Simulation summary

According to DFT-PBEsol, B2 YZn (+1% biaxial strain in the (111) plane) has a theoretical energy band gap of 0.00 eV. Experimentally, unstrained YZn (Pm-3m) has a band gap of 0 eV (a metal, no gap).
At the PET-MAD-S 1.6 (machine-learned potential) level, CoCdB₂ [Amm2] shows a cell volume per atom of 10.8 Å³ per atom.
At the DFT-PBEsol level, PbZnTe₂ [R3̄m] shows a mass density of 7.931 g/cm³, a mean NN distance of 2.952 angstrom, a unit-cell parameter a of 4.237 angstrom, a lattice constant c of 21.33 angstrom and an avg. NN distance at the Te site (3 neighbors) of 2.872 angstrom.
According to DFT-PBEsol, SnGe₂Se₃ [Cm] (+3% shear strain between [001] and [010]) has a ΔE vs. the undeformed cell of 0.458 meV atom⁻¹ and a τ_shear of 0.246 GPa.
According to DFT-r2SCAN, TiAu₂ [I4/mmm] has a magnetic moment of 0.16 μ_B/atom.
At the DFT-PBE level, SrAuAs [P6₃/mmc] (+3% biaxial strain in the (10-10) plane) (remark: doubtful: the k-mesh, or the interpolation on it, may be too coarse) shows a lowest zone-centre optic mode frequency (negative when imaginary) of 40.54 1/cm.
According to DFT-PBE, IrRhCo2 [R-3m] (+2.25% shear strain between [0001] and [1-100]) has a DOS within ~0.2 eV of EF of 1.437 states/eV per atom, a mean magnitude of the group velocity on the Fermi surface of 3.511 10⁵ m/s, a degree of spin polarisation around EF of -13.60 % and a largest local spin magnetic moment μ_spin of 1.572 Bohr magnetons.
At the DFT-PBEsol level, YIr₅ [P6/mmm] (remark: without LO-TO splitting) shows a top zone-centre optical mode of 222 1/cm.
At the MACE-MPA-0 (machine-learned potential) level, Li₂TaNbO₆ [R3̄] (+0.5% uniaxial strain along [11-20]) shows a cell volume per atom of 11.1 Å³ per atom.
According to DFT-PBEsol, Sn₂HfZrO₆ [P4/mmm] has a mass density of 7.215 g/cm³, a mean NN distance of 2.220 angstrom, a unit-cell parameter a of 4.109 angstrom, a lattice constant c of 8.221 angstrom and an avg. NN distance at the Zr site (6 neighbors) of 2.059 angstrom.
At the HSE06@PBE level, wurtzite GaAs [P63mc] (-0.75% uniaxial strain along [11-20]) shows a theoretical energy band gap of 1.37 eV. Experimentally, unstrained GaAs (sphalerite, F-43m) has a band gap of 1.42 eV (298 K).
According to DFT (LDA), titania [P3₂21] (+0.75% biaxial strain in the (0001) plane) has a theoretical energy band gap of 3.61 eV. Experimentally, unstrained TiO2 (anatase, I41/amd) has a band gap of 3.25 eV.